At the DFT-PBEsol level, HfTiN2 (P-6m2) (remark: doubtful) shows a mean Fermi velocity of 4.263 10⁵ m/s.

According to DFT-PBEsol, sudburyite (PdSb) has a resistivity times mean free path, ρλ (in the basal plane) of 10.04 10⁻¹⁶ Ω m² and a resistivity times mean free path, ρλ (along c) of 10.34 10⁻¹⁶ Ω m².

At the DFT-PBEsol level, BiLi3Te3 (R3c) (remark: without LO-TO splitting) shows a highest zone-center phonon of 359 cm-1.

At the BLYP level, FeSb (P63/mmc) (spins ferromagnetic) shows a density of states within about 0.4 eV of the Fermi level of 1.232 states/eV per atom, a spin polarisation near the Fermi level of -51.11 % and a largest spin moment on one atom of 2.092 μB.